Computed values

## inverse Heusler Fe2CoSi (space group F-43m), (110) surface, 3.9 Å film
optB88-vdW results
magnetic moment per atom: 1.45 μB/atom

## holmium silver telluride HoAgTe₂ (space group P4̄2₁m), (100) slab, film 3.5 angstroms in thickness
PBEsol results
magnetic moment per atom: 0.94 μB/atom

## strontium molybdenum fluoride SrMoF₆ (space group I4/m), (110) slab, film 4.3 angstroms in thickness
r2SCAN results
magnetic moment per atom: 0.25 μB/atom

## Fe-Co-Pd compound Fe₂Co₂Pd, (101)-oriented slab, thickness ≈ 11 Å, indices referred to the ordered cell
r2SCAN results
magnetic moment per atom: 1.96 μB/atom

## lanthanum cobalt gallium germanide La₃CoGa₃Ge₂ (space group P6̄2m)
HSE06 results
magnetic moment per atom: 0.08 μB/atom

## CmPd₃ (space group Pm3̄m)
r2SCAN+SOC results
remark: not the ground state
magnetic moment per atom: 1.74 μB/atom

## Cr-Pt compound CrPt₃ (space group P6₃/mmc)
PBEsol results
magnetic moment per atom: 0.58 μB/atom
measured: CrPt3 (Cu3Au type, Pm-3m): saturation moment per atom = 0.545 μB (0 K, ordered state)

## Co-Ni compound CoNi₂, (0001)-oriented slab, ≈12-Å-thick layer, film plane {111} in the underlying cubic frame
PBEsol+SOC results
magnetic moment per atom: 1.01 μB/atom

## NaCl-type plutonium monoantimonide(001) slab, film 15.4 angstroms in thickness
PBEsol+SOC results
magnetic moment per atom: 2.34 μB/atom

## vanadium aluminum oxide VAlO₃ (space group P2₁/m), (100) slab, film 4.9 angstroms in thickness
HSE06 results
remark: not the ground state
magnetic moment per atom: 0.40 μB/atom

## Fe₆Ge₂P(101̄0) slab (space group P6̄2m), film 10.9 angstroms in thickness
PBEsol results
magnetic moment per atom: 1.32 μB/atom

## Co-Pt-Zn compound CoPtZn₂ (space group Fm3̄m), (110) slab, film 10.4 angstroms in thickness
PBEsol results
remark: doubtful
magnetic moment per atom: 0.19 μB/atom

## Mn-Fe-Pt-Ni compound Mn₂FePtNi₂ (space group P4mm)
HSE06 results
remark: doubtful: the run may have ended in a false, metastable or unconverged electronic or spin state
magnetic moment per atom: 2.30 μB/atom

## ScMnGe (space group P4/nmm), (100) surface, 9.5 Å film
HSE03 results
magnetic moment per atom: 1.04 μB/atom

## MnCu3Al4 (space group P4/mmm)
r2SCAN results
magnetic moment per atom: 0.36 μB/atom

## Fe-Ni-Al compound Fe₅NiAl₆ (space group Cmmm)
PBEsol+SOC results
magnetic moment per atom: 0.20 μB/atom

## Co-Pt-Ni compound CoPt₃Ni₃ (space group R3m), (112̄0) slab, film 4.0 angstroms in thickness
PBEsol results
magnetic moment per atom: 0.85 μB/atom

## Gd₂O₃ (gadolinium oxide), (112̄0)-oriented slab, ~7 Å thick, outermost Gd replaced by Sc
HSE06 results
magnetic moment per atom: 1.40 μB/atom

## zirconium manganese germanide ZrMnGe (space group Pnma), (010) slab, film 7.4 angstroms in thickness
r2SCAN results
magnetic moment per atom: 0.96 μB/atom

## thallium manganese tin chloride Tl₂MnSnCl₆ (space group R3̄)
HSE12 results
remark: not the ground state
magnetic moment per atom: 0.50 μB/atom

## Li-Cd-Ti compound Li₂Cd₂Ti (space group P4/m)
GAM results
magnetic moment per atom: 0.43 μB/atom

## CaMnSb2 (space group P4/nmm), (100) surface, 4.3 Å film
mBEEF results
remark: not the ground state
magnetic moment per atom: 1.03 μB/atom

## FePd2Ni5 (space group I4/mmm), (100) surface, 5.5 Å film
HSE12s results
magnetic moment per atom: 1.09 μB/atom

## Co2PdNi2 (space group R-3m), (10-11) surface, 8.8 Å film
PBEsol results
magnetic moment per atom: 1.03 μB/atom

## CaVAs2O8 (space group C2/m), (100) surface, 8.0 Å film
HSE06 results
magnetic moment per atom: 0.08 μB/atom

## manganese palladium telluride MnPdTe₂ (space group R3m)
r2SCAN+rVV10 results
magnetic moment per atom: 0.94 μB/atom

## Ir2RhAl8, (001) film, about 11 Å thick (on the ordered crystal's own axes), with Ti for the outermost Al
HSEsol results
magnetic moment per atom: 0.22 μB/atom

## Ti4SnTe8 (space group F-43m), (001) surface, 5.6 Å film
r2SCAN results
magnetic moment per atom: 0.27 μB/atom

## V-Cr-Fe compound VCrFe (space group P4/nmm), (100) slab, film 7.1 angstroms in thickness
TM results
remark: doubtful
magnetic moment per atom: 0.74 μB/atom

## rutile VO2 (space group P42/mnm)
r2SCAN+D3(BJ)-ATM results
magnetic moment per atom: 0.33 μB/atom

## Ag-Fe-Rh-Al compound AgFeRh₄Al₂ (space group P4/mmm)
PBEsol results
magnetic moment per atom: 0.55 μB/atom

## NiV₂O₆ (nickel metavanadate) (space group C2/c)
PBEsol results
magnetic moment per atom: 0.22 μB/atom